Sn3Si2 (Imm2) by HSE06 hybrid DFT => lowest zone-centre optic mode frequency (negative when imaginary) 41.15 cm⁻¹